DFT results

## Ca4Sb2O(001) grown on trigonal Si3N4(10-10)
r²SCAN+rVV10 results
separation work: 1.85 J/m²
shortest interatomic distance across the interface: 2.26 Å
interfacial dipole shift: -0.37 eV

## MoP2(111) grown on cubic HfO2(110)
r²SCAN+rVV10 results
remark: this method failed a lab check: work of separation
separation work: 1.30 J/m²

## W(110) in contact with Al2O3(11−20) (corundum type)
r²SCAN+rVV10 results
remark: this method failed a lab check: a work of adhesion's change between two substrates
ideal work of separation (W_sep): 2.09 J/m²
W_ad (capped at 2γ_metal): 2.09 J/m²
wetting angle: 118 degrees

## SrAg5(0001) grown on ZrIr3(111)
r²SCAN+rVV10 results
separation work: 2.90 J/m²
shortest interatomic distance across the interface: 2.80 Å
ΔΦ (film relative to the substrate): -1.02 eV

## TiAl(101) grown on LuMg(110)
r²SCAN+rVV10 results
separation work: 2.66 J/m²
shortest interatomic distance across the interface: 2.68 Å
ΔΦ (film relative to the substrate): 0.50 eV

## Pmmn RuB2(110) on P21/c NdS2(100)
r²SCAN+rVV10 results
remark: this method failed a lab check: work of separation
separation work: 1.30 J/m²

## NiSi2(110) grown on ZnSiN2(010)
r²SCAN+rVV10 results
remark: this method failed a lab check: work of separation
separation work: 1.75 J/m²

## Fddd TiSi2(010) on Fm-3m Ag(111)
r²SCAN+rVV10 results
separation work: 2.27 J/m²
shortest interatomic distance across the interface: 2.49 Å
ΔΦ (film relative to the substrate): 0.10 eV

## Al(111) on Pt2Si(112) (ThH2 structure)
r²SCAN+rVV10 results
remark: this method failed its lab check
ideal work of separation (W_sep): 2.86 J/m²
W_ad (capped at 2γ_metal): 2.06 J/m²
wetting angle: 0 degrees

## Ag(001) in contact with B-ended aluminium diboride-type TaB2(0001)
r²SCAN+rVV10 results
ideal work of separation (W_sep): 2.24 J/m²
W_ad (capped at 2γ_metal): 2.24 J/m²
wetting angle: 43 degrees
metal–substrate distance: 2.20 Å

## Ag(110) grown on Lu2O3(110)
r²SCAN+rVV10 results
remark: this method failed a lab check: work of separation
separation work: 1.04 J/m²

## Pn-3m SiC2N4(110) on F-43m ErAuSn(110)
r²SCAN+rVV10 results
separation work: 1.15 J/m²
shortest interatomic distance across the interface: 2.25 Å
interfacial dipole shift: 0.15 eV